First-principles data

rVV10 predicts that ReMo₃S₆Se₂ (#8) (+3% shear strain between [100] and [010]) has an electronic density of states near the Fermi level (within about 0.4 eV) of 0.290 states/eV per atom, a strain-induced change in total energy of 0.909 meV/atom and a shear stress component of 0.494 GPa. PBE predicts that NbTaV₂O₈ (#44) (-2.4% uniaxial strain along [010], other dimensions held) has an electronic density of states near the Fermi level (within about 0.4 eV) of 0.369 states/eV per atom, a spin polarization ratio near the Fermi energy of 91.47 %, a largest local spin magnetic moment μ_spin of 1.740 Bohr magnetons, a strain-induced change in total energy of 10.05 meV/atom and a uniaxial stress (tension positive) of -11.76 GPa. rev-vdW-DF2 predicts that MoW₂NbSe₈ (#25) (remark: doubtful) has an electronic density of states near the Fermi level (within about 0.4 eV) of 0.264 states/eV per atom. r2SCAN gives EuSrO2 (P2/m) (+3.6% uniaxial strain along [001]) an electronic density of states near the Fermi level (within about 0.4 eV) of 0.425 states/eV per atom, a spin polarization ratio near the Fermi energy of 81.37 %, a largest local spin magnetic moment μ_spin of 6.673 Bohr magnetons, a strain-induced change in total energy of 9.579 meV/atom and a uniaxial stress (tension positive) of 5.275 GPa. AM05 gives Li₄Fe₄As₃Bi (#99) (no spin) an electronic density of states near the Fermi level (within about 0.4 eV) of 0.698 states/eV per atom and an E − EFM (reference started ferromagnetic) of 4.48 meV per Fe atom. PBEsol gives dicopper tin trisulfide (Cu₂SnS₃) (#8) (-1% uniaxial strain along [100]) an electronic density of states near the Fermi level (within about 0.4 eV) of 0.353 states/eV per atom, a strain-induced change in total energy of 0.356 meV/atom and a uniaxial stress (tension positive) of -0.565 GPa. AM05 predicts that Pt₃Zn (#123) (on the lattice of FePt3) has an electronic density of states near the Fermi level (within about 0.4 eV) of 0.737 states/eV per atom. revTPSS predicts that barium iron niobate (Ba₂FeNbO₆) (#123) (P4/mmm order with 67% unlike pairs) has an electronic density of states near the Fermi level (within about 0.4 eV) of 0.183 states/eV per atom, a spin polarization ratio near the Fermi energy of -49.22 % and a largest local spin magnetic moment μ_spin of 3.816 Bohr magnetons. GFN1-xTB (tight binding) predicts that Nb2W2S7Se (P3m1) has an electronic density of states near the Fermi level (within about 0.4 eV) of 0.532 states/eV per atom. PBE gives Si₂CGe (#156) (+1.5% biaxial strain in the (0001) plane) an electronic density of states near the Fermi level (within about 0.4 eV) of 0.162 states/eV per atom and a mean in-plane stress (negative in compression) of 3.218 GPa. PBE gives Ti₈C₅ (#166) (-3.6% biaxial strain in the (0001) plane, other dimensions held) an electronic density of states near the Fermi level (within about 0.4 eV) of 0.494 states/eV per atom, a strain-induced change in total energy of 53.91 meV/atom and a mean in-plane stress (negative in compression) of -19.38 GPa. r2SCAN predicts that Cu₂Co₈TaTi (#160) (remark: doubtful) has an electronic density of states near the Fermi level (within about 0.4 eV) of 0.913 states/eV per atom, a spin polarization ratio near the Fermi energy of -53.37 % and a largest local spin magnetic moment μ_spin of 1.623 Bohr magnetons.